low-density a-InGaZnO4 (ρ = 5.24 g/cm³), O atom (bonded to 1 In, 1 Ga and 1 Zn; 2.83 Å from the defect) at an O vacancy holding one H (charge +1; as H on metal; the missing O was bonded to 2 Ga and 1 Zn; nearest metals Ga at 1.7 Å, Ga at 1.8 Å, Zn at 3.4 Å, Ga at 3.9 Å and In at 3.9 Å)
functional: r²SCAN
remark: not checked against measurements; a learned potential made the glass; without the cell's charged background, about 0.2 eV higher per unit of positive charge; with the core hole its sign may differ
initial-state O 1s binding-energy shift (relative to its element's mean in the defect-free film): 0.05 eV
initial-state O 1s binding-energy shift (relative to the same atom without the defect): 0.25 eV